Computed values

RhCo$_{4}$Ga$_{5}$ in P4/mmm, +0.5% uniaxial strain along [001] by GGA-PBEsol → magnetic moment 0.06 μB per atom
LiVTe2 in P-3m1 by SevenNet-l3i5 (machine-learned potential) → shear modulus (Hill average) 6.42 GPa, Young's modulus (Hill average) 18.09 GPa, highest zone-centre vibration of the computed cell 280.8 cm⁻¹, energy relative to the P63/mmc order 55.09 meV/atom, Poisson's ratio (Hill average) 0.409, longitudinal speed of sound in a polycrystal 2.751 km/s
Fe$_{4}$CoNi$_{3}$ in P4mm, +2% biaxial strain in the (100) plane by LAK → magnetic moment 1.90 μB per atom
VF$_{3}$Cl in Pm$\bar{3}$m by r²SCAN (remark: doubtful: the run may have ended in a false, metastable or unconverged electronic or spin state) → density of states within about 0.2 eV of the Fermi level 1.651 states/eV per atom, spin polarisation near the Fermi level 13.60 %